DFT results

Compound	Symmetry	Case	Method	Result
Co5Pd2	C2/m, #12	-	PET-OMat-S (machine-learned potential)	average volume per atom 12.3 A^3/atom
Fe4Pd4Ni (001)	I4/mmm, #139	3.6 Å film	DFT-HSE06	maximum site-projected spin moment 3.487 μB